Compound & Symmetry & System & Method & Remark & Result \\
\hline
adsorbate-free TiN(100) & - & ordered monolayer of the carboxylic acid C13H26O2 (R-COOH → RCOO* + ½ H2, R = dodecyl), 4.48 molecules per nm², 2 per cell & optB88-vdW on rev-vdW-DF2 geometries & this kind of calculation missed its lab check; such changes were mostly too negative; noisy by about 0.05 eV & WF shift vs. uncoated substrate 0.13 eV \\
SrPdSn3 & I4mm, no. 107 & r2SCAN structure & r2SCAN & - & (ρ₀λ)_a, constant mean free path 17.2 ×10⁻¹⁶ Ω m²; (ρ₀λ)_c, constant mean free path 24.6 ×10⁻¹⁶ Ω m²; ratio λ/⟨σ⟩ of mean free path to direction-averaged conductivity (constant λ) 19.1 ×10⁻¹⁶ Ω m² \\
pristine RuAl (110) facet & - & O atom (in C2CoNO3; bonded to N) of reacted Co(CO)3(NO) (split into C2CoNO3 (on Al and Ru) and CO (on Ru)), coverage 1.00 per nm² & PBEsol ΔSCF on r2SCAN+rVV10 geometries & its lab check passed, but had no case like this; other products may be lower & BE(O 1s) relative to the Fermi edge with single-line experimental calibration 531.19 eV \\
sapphire (Al2O3) & - & Na dopant on an Al site (Na_Al) & r2SCAN & - & nearest-neighbour distance dNN of Na (neighbour: O), charge -1 2.03 Å; Na displacement from the ideal lattice site, charge state -1 0.17 Å; nearest-neighbour distance dNN of Na (neighbour: O), charge -2 2.03 Å; Na displacement from the ideal lattice site, charge state -2 0.13 Å \\
gas-phase reaction Ir(hfac)(chd) + NH3 → Ir(NH2)(chd) + Hhfac & - & chd: 1,3-cyclohexadiene, hfac: hexafluoroacetylacetonato & PBE0-D3(BJ) & not checked against measurements & 298 K reaction enthalpy 115.4 kJ mol⁻¹; reaction entropy ΔSr (298 K, 1 bar) 49 J/(mol K) \\
reaction Rh(C2H4)2(Cp)* → Rh(cyclo[CCHCHCHCH])(C2H4)2* + H* on Rh(111) precovered with 1.3 (Cp) per nm² & - & 1.57 nm² cell & RPBE//rev-vdW-DF2 & the reactant is unbound in this method, so this means little & activation energy (Ea) relative to the adsorbed reactant state 0.52 eV \\
4H-SiC & P63mc & Cu on C's site, 4H polytype, quasi-cubic (k) C site, charge +3, Cu relaxed off the site, no free-carrier scattering, averaged over directions & PBEsol (partly with r2SCAN force constants) + T-matrix and Boltzmann transport & the same calculation in r2SCAN missed its lab check on dopants that give free carriers; the defect's scattering is probably a little low; may not be converged in the phonon mesh; from a small supercell, whose images affect the defect strongly & defect concentration giving ΔκL/κL,0 = −10% at 300 K 2e+18 per cm³; defect concentration giving ΔκL/κL,0 = −50% at 300 K 3.3e+19 per cm³ \\
dissociative electron ionisation of an isolated CrCl molecule (products: Cr, Cl⁺, 2 e⁻) & - & - & CCSD(T)//ωB97X-D3(BJ) & not checked against measurements & thermochemical threshold Eth(0 K) 16.78 eV \\
gas-phase dissociation AlMeI → AlMe + I & - & - & CCSD(T)//ωB97X-D3(BJ) & not checked against measurements & energy required to break the bond at T = 0 K 2.06 eV \\
a-In–Ga–Zn–O with cation ratio In:Ga:Zn = 2:1:1 & - & In atom (bonded to 4 O and 1 H; to 5 O without the defect; 1.94 Å from the defect) at an O vacancy holding one H (charge +1; as H on metal; the missing O was bonded to 3 In and 1 Zn; nearest metals Zn at 1.9 Å, In at 2.1 Å, In at 2.5 Å, In at 2.6 Å and Zn at 3.5 Å) & r2SCAN & not checked against measurements; a learned potential made the glass; without the cell's charged background, about 0.2 eV higher per unit of positive charge; with the core hole its sign may differ & initial-state ΔBE(In 1s) vs. the In mean in the defect-free film 0.44 eV; change in the atom's initial-state In 1s binding energy on introducing the defect 0.47 eV \\
SiN(C(CH3)(NCH3))(CH3)/Ir(111) & - & - & rev-vdW-DF2 & this method missed its lab check & formation energy relative to CH4(g), NH3(g), SiH4(g) and H2(g) 1.41 eV \\
the 180° domain wall on (010) in polar orthorhombic (Pca21) HfO2 & - & with the tetragonal pattern reversed and the polar layers in register, which is locally Pbca, strained across the polar axis by 0% along a and +3% along b & r2SCAN+rVV10 & not checked against measurements & theoretical band gap (of a single domain, on the supercell's k-mesh) 4.90 eV; theoretical band gap (with the walls, on the supercell's k-mesh) 4.78 eV; ΔE_VBM relative to a single domain -0.01 eV; CBO relative to a single domain -0.13 eV \\
wurtzite Al0.75Sc0.25N with Hf on 8.33% of the cation sites and C on 8.33% of the anion sites & - & stress-free, one quasi-random Al32Sc12Hf4C4N44 cell, lowest unconstrained path found for polarization reversal in 48 formula units & LDA & not checked against measurements & energy barrier for polarization reversal 53.9 meV per formula unit \\
nitrogen incorporated in place of oxygen in an amorphous oxide of In, Ga and Zn in the atomic ratio 1:3:2 & - & at an O site originally bonded to Ga at 1.84 Å, Ga at 1.85 Å, Zn at 1.99 Å, Fermi level at the conduction band minimum, against ½N2 and ½O2 & r2SCAN & a learned potential made the glass; not checked against measurements, and a related check on crystals missed; a single hole may be bound too weakly; one site in one model & formation energy in charge state 0 4.41 eV \\
H absorbed interstitially below the stepped Mo(321) surface & - & 1.8 H atoms/nm², most stable site up to 2.15 Å deep & rev-vdW-DF2 & this method missed its lab check on pure metals & ΔE_abs for ½ H2(g) → H(abs) (exothermic negative) 0.58 eV; energy difference ΔE with respect to H at the surface adsorption site 1.33 eV \\
Al & Fm-3m, no. 225 & interstitial-interstitial N–O complex, 108-site supercell & RPBE on rescaled r2SCAN geometries & not checked against measurements; takes r2SCAN's k-mesh correction, which is too large for this functional; the interaction reaches far, so further shells and periodic images may matter & binding energy (most stable structure identified, positive for attraction and negative for repulsion) 0.318 eV \\
wurtzite-type ZnO with sodium substituted on 16.7% and gallium on 16.7% of the cation sites & - & stress-free, one quasi-random Zn32Na8Ga8O48 cell & r2SCAN+rVV10 & - & crystallographic density 5.142 g/cm3; effective polar phonon frequency perpendicular to c 367 cm-1; effective polar phonon frequency parallel to c 364 cm-1 \\
bcc W(100) with a flat, clean surface & - & 161 Å² surface cell & r2SCAN + Boltzmann transport & this method missed its lab check; the bare face reconstructs in this cell & diffuse scattering fraction 1 - p (0 for specular scattering) 0.427; excess resistivity × film thickness per surface, thick-film limit 8.30 μΩ cm nm; surface diffuseness 1 − p of the unrelaxed structure (0 = fully specular) 0.606; Δρ·d per surface, thick-film limit, p = 0 19.45 μΩ cm nm \\
In:AlN (layered hexagonal, held planar, 25 cat.% In, full dopant columns along [0001]) & - & stress-free, Al36In12N48 cell & HSE06 on r2SCAN+rVV10 geometries & not checked against measurements & E_VBM − E_VBM(wurtzite), aligned at the anions 0.90 eV; lowest unoccupied level relative to that of the wurtzite phase, aligned at the anions 0.19 eV \\
one V atom on free-standing graphene with a 21.8° tilt boundary of pentagons and heptagons & - & - & HSE06+rVV10 on r2SCAN+rVV10 geometries & not checked against measurements; assumes that the spin changes freely & activation energy for penetration of the sheet from the site where it lands 5.19 eV \\
amorphous MoO3 with an OH density of 4.1 nm⁻², as a model of native Mo oxide & - & MoO2Br2 adsorbed, 1.46 nm² cell & r2SCAN+rVV10 & not checked against measurements; one patch of a glass that a learned potential made & adsorption energy for molecular (undissociated) adsorption, negative if favorable -0.96 eV \\
Zn(C2H5)(acac)/Ru(0001) adsorption system & - & acac: acetylacetonate & rev-vdW-DF2 & this method missed its lab check on binding energies & free energy of adsorption with harmonic vibrational contributions at 200 °C and 10 Pa -1.12 eV; free energy of adsorption with harmonic vibrational contributions at 300 °C and 10 Pa -0.79 eV; free energy of adsorption with harmonic vibrational contributions at 400 °C and 10 Pa -0.46 eV \\
clean Pnma-NiSi(010) (shortest cell edge along b) & - & etch step SF6(g) → 2 F (each on 1 Si) + SF4 (on 1 Ni), where the SF4 is held only through its F, with no bond from its S to the surface (SF6 breaking its S-F bond), 1.13 nm² cell & r2SCAN+rVV10 & a structure isn't fully relaxed; the surface is metastable, as it has a lower form & zero-point correction to the activation barrier from the adsorbed state -0.13 eV; ZPE correction to ETS (referenced to separated reactants) -0.12 eV \\
gaseous ZrHCl⁻ & - & doublet, anion of: chlorohydridozirconium & ωB97X-D3(BJ) & - & E_ZPE 0.118 eV \\
bromine-terminated silicon (100) in the 2×1 reconstruction (one Br at each end of every dimer) & - & one impact of a neutral 15 eV Ar atom, incident along the normal, on a line that passes 0.93 Å from Br 2.1 Å above the top and 0.70 Å from Si at the top, slab at 0 K, at the moment of the greatest force on the projectile & r2SCAN+rVV10 on r2SCAN geometries & not checked against measurements; one trajectory, not a mean & potential energy relative to the slab at rest and the projectile at infinity 8.32 eV \\
a-In–Ga–Zn–O with cation ratio In:Ga:Zn = 1:1:4 & - & O atom (bonded to 2 In and 1 Zn at 1.93 to 2.16 Å), defect-free, quenched sample 1 & LAK on r2SCAN geometries & such values missed their lab check; a learned potential made the glass & ¹⁷O QCC (C_Q) 2.70 MHz \\
the 180° domain wall on (100) in tetragonal PbTi0.667Zr0.333O3 & - & one random arrangement of 180 sites & PBEsol on r2SCAN+rVV10 geometries & not checked against measurements; the walls aren't all flat & domain wall energy per unit area 139 mJ/m² \\
complexation reaction [MoO2(PO4)(OH)(H2O)]²⁻ + H3PO4 = [MoO2(HPO4)(H2PO4)(OH)(H2O)]²⁻ in water & - & ligand, in any protonation state: phosphate & ωB97M-V/SMD//B3LYP-D4 with no outer waters & not checked against measurements, and ωB97M-V/SMD's mean absolute error on binding constants is 8.1 log units & decimal logarithm of the equilibrium constant K at 25 °C 6.3; standard Gibbs energy of reaction (ΔrG°) at 25 °C -35.9 kJ mol⁻¹ \\
a-In–Ga–Zn–O with cation ratio In:Ga:Zn = 3:1:2 & - & O atom (bonded to 1 In and 3 Zn; to 1 In and 2 Zn without the defect; 3.33 Å from the defect) at interstitial H (charge -1; as a hydroxyl; nearest metals Zn at 2.5 Å, Ga at 2.6 Å, Zn at 2.6 Å, Zn at 2.6 Å and In at 2.7 Å) & LAK on r2SCAN geometries & such values missed their lab check; a learned potential made the glass; it may ionize in a larger cell; metals trap two of the electrons, and in HSE06 such forms are almost never as stable as charge +1; includes a lasting rearrangement of the glass; the sign means little, as η is near 1 & ¹⁷O QCC (C_Q) -1.88 MHz \\
InGaZnO4 & P2/m, no. 10 & Si–vacancy complex (Si_Ga–Va_O), Ga and Zn ordered in rows, charge +1, on the O site with 2 Ga at 1.88 to 2.15 Å and 2 Zn at 1.97 Å, atom: Ga with 4 O at 1.93 to 2.49 Å, 1.6 Å from the defect & r2SCAN ΔSCF & such values missed their lab check, which had only other elements & Ga 2p binding energy shift with respect to the pristine bulk -0.01 eV; Ga 2p BE shift due to initial-state effects, relative to the perfect lattice 0.54 eV; final-state relaxation contribution to the Ga 2p BE shift from the perfect-lattice value -0.55 eV \\
Y_Al substitution in the TiN(001)/amorphous Al2O3/TiN(001) sandwich containing 5.2 extra O per nm² & - & 3.6 Å from the electrode's outer plane at interface 1, in the amorphous Al2O3, at a site bonded to 1 N + 5 O, 8.6×10¹³ per cm² & PBEsol & one site in one model; the defect moves or rebonds away from this site & Bader charge transfer from defect to electrode, in electrons gained by the electrode -0.15; Bader charge on Y 2.22 e \\
the gas-phase ion-pair formation e⁻ + GeMeCl2 → GeMeCl⁺ + Cl⁻ + e⁻ & - & - & PBE0-D3(BJ)//ωB97X-D3(BJ) & not checked against measurements & thermochemical threshold Eth(0 K) 7.88 eV \\